Simulation summary

Crystal & Space group & Theory & Remark & Daylight transmittance of a 10 nm film of the metal from dynamical mean-field theory [%] & Calculated paramagnetic-state gap in the dynamical mean-field theory calculation of optical properties [eV] & Optical spectral weight ratio SW_DMFT/SW_band (0.5 eV cutoff) [%] & DMFT absorption coefficient at 5000 nm [per μm] & R(5000 nm) from DMFT [%] & Solar absorptance α$_{s}$ of a planar surface (DMFT) [%] & experimental value \\
\hline
TbFe4B & P6/mmm, No. 191 & r²SCAN+DMFT at 600 K with a fixed double counting & 4f levels left out & 22 & 0.0 & 86 & 29.1 & 84 & 36.2 & - \\
monoclinic Fe$_{4}$AlGe & C2/m, monoclinic & r²SCAN+DMFT at 600 K with a fixed double counting & - & 26 & 0.0 & 63 & 30.4 & 85 & 41.3 & - \\
monoclinic MnFe$_{4}$Ge$_{3}$ & Pm, monoclinic & r²SCAN+DMFT at 600 K with a fixed double counting & - & 28 & 0.0 & 92 & 21.3 & 79 & 47.7 & - \\
α-MnAs & - & r²SCAN+DMFT at 600 K with no U on the anions and a fixed double counting & - & 23 & 0.0 & 70 & 23.3 & 81 & 41.5 & band gap = 0 eV (metallic, no gap) \\
Zr3Co3Sb3H2 & P-62m & r²SCAN+DMFT at 600 K with no U on the anions and a fixed double counting & - & 20 & 0.0 & 91 & 22.7 & 82 & 47.1 & - \\